Simulation summary

formula & symmetry & method & result \\
\hline
monoclinic samarium oxymolybdate & - & DFT-r2SCAN & rms displacement at 298 K (O, a) 0.087 Å; rms displacement at 298 K (O, b) 0.088 Å; rms displacement at 298 K (O, c) 0.088 Å \\
monoclinic cesium fluorosulfonate (CsSO$_{3}$F) & P2$_{1}$/c, no. 14 & DFT-r2SCAN & rms displacement at 298 K (Cs, a) 0.166 Å; rms displacement at 298 K (Cs, b) 0.163 Å; rms displacement at 298 K (Cs, c) 0.162 Å; rms displacement at 298 K (S, a) 0.153 Å; rms displacement at 298 K (S, b) 0.152 Å; rms displacement at 298 K (S, c) 0.162 Å \\
rhombohedral tristrontium tungstate (Sr$_{3}$WO$_{6}$) & R-3, no. 148 & DFT-r2SCAN & rms displacement at 298 K (Sr, c) 0.088 Å; rms displacement at 298 K (Sr, perpendicular to c) 0.081 Å; rms displacement at 298 K (W, c) 0.069 Å; rms displacement at 298 K (W, perpendicular to c) 0.067 Å; rms displacement at 298 K (O, c) 0.094 Å; rms displacement at 298 K (O, perpendicular to c) 0.089 Å \\
GdTaO4 & P2/c & DFT-r2SCAN & rms displacement at 298 K (O, a) 0.077 Å; rms displacement at 298 K (O, b) 0.078 Å; rms displacement at 298 K (O, c) 0.078 Å \\
collinsite (Ca$_{2}$Mg(PO$_{4}$)$_{2}$·2H$_{2}$O) & - & DFT-r2SCAN & rms displacement at 298 K (O, a) 0.089 Å; rms displacement at 298 K (O, b) 0.089 Å; rms displacement at 298 K (O, c) 0.089 Å \\
trigonal IrScCaO$_{6}$ & P-31c, no. 163 & DFT-r2SCAN & rms displacement at 298 K (Ca, c) 0.081 Å; rms displacement at 298 K (Ca, perpendicular to c) 0.093 Å; rms displacement at 298 K (Sc, c) 0.110 Å; rms displacement at 298 K (Sc, perpendicular to c) 0.076 Å; rms displacement at 298 K (Ir, c) 0.084 Å; rms displacement at 298 K (Ir, perpendicular to c) 0.063 Å \\
Cs2HgSe2 & Pbam & r2SCAN+rVV10 & rms displacement at 298 K (Se, a) 0.168 Å; rms displacement at 298 K (Se, b) 0.182 Å; rms displacement at 298 K (Se, c) 0.169 Å \\
tetragonal WCrGaO$_{6}$ & P4$_{2}$nm, no. 102 & r2SCAN+U & rms displacement at 298 K (Ga, c) 0.054 Å; rms displacement at 298 K (Ga, perpendicular to c) 0.067 Å; rms displacement at 298 K (Cr, c) 0.050 Å; rms displacement at 298 K (Cr, perpendicular to c) 0.056 Å; rms displacement at 298 K (W, c) 0.048 Å; rms displacement at 298 K (W, perpendicular to c) 0.053 Å \\
orthorhombic IrSbS & Pca2$_{1}$, no. 29 & DFT-r2SCAN & rms displacement at 298 K (S, a) 0.062 Å; rms displacement at 298 K (S, b) 0.061 Å; rms displacement at 298 K (S, c) 0.063 Å \\
orthorhombic FeCoNiO$_{4}$ & Imma, no. 74 & r2SCAN+U & rms displacement at 298 K (Fe, a) 0.061 Å; rms displacement at 298 K (Fe, b) 0.062 Å; rms displacement at 298 K (Fe, c) 0.060 Å; rms displacement at 298 K (O, a) 0.067 Å; rms displacement at 298 K (O, b) 0.069 Å; rms displacement at 298 K (O, c) 0.067 Å \\
Ge4SeS3 & P-1 & r2SCAN+rVV10 & rms displacement at 298 K (Ge, a) 0.119 Å; rms displacement at 298 K (Ge, b) 0.119 Å; rms displacement at 298 K (Ge, c) 0.119 Å; rms displacement at 298 K (Se, a) 0.108 Å; rms displacement at 298 K (Se, b) 0.109 Å; rms displacement at 298 K (Se, c) 0.115 Å \\
orthorhombic InSrAs & Pnma, no. 62 & r2SCAN+rVV10 & rms displacement at 298 K (Sr, a) 0.109 Å; rms displacement at 298 K (Sr, b) 0.111 Å; rms displacement at 298 K (Sr, c) 0.114 Å; rms displacement at 298 K (In, a) 0.112 Å; rms displacement at 298 K (In, b) 0.120 Å; rms displacement at 298 K (In, c) 0.099 Å \\
TaRuP & Pnma & DFT-r2SCAN & rms displacement at 298 K (Ta, a) 0.056 Å; rms displacement at 298 K (Ta, b) 0.069 Å; rms displacement at 298 K (Ta, c) 0.053 Å; rms displacement at 298 K (Ru, a) 0.054 Å; rms displacement at 298 K (Ru, b) 0.054 Å; rms displacement at 298 K (Ru, c) 0.058 Å \\
monoclinic Sn$_{2}$SiS$_{4}$ & P2$_{1}$/c, no. 14 & r2SCAN+rVV10 & rms displacement at 298 K (S, a) 0.134 Å; rms displacement at 298 K (S, b) 0.136 Å; rms displacement at 298 K (S, c) 0.121 Å \\
monoclinic Sc$_{2}$SrF$_{8}$ & C2/m, no. 12 & DFT-r2SCAN & rms displacement at 298 K (F, a) 0.101 Å; rms displacement at 298 K (F, b) 0.092 Å; rms displacement at 298 K (F, c) 0.099 Å \\
tetragonal Np$_{2}$Se$_{5}$ & P4$_{2}$/nmc, no. 137 & DFT-r2SCAN & rms displacement at 298 K (Np, c) 0.090 Å; rms displacement at 298 K (Np, perpendicular to c) 0.089 Å; rms displacement at 298 K (Se, c) 0.100 Å; rms displacement at 298 K (Se, perpendicular to c) 0.091 Å \\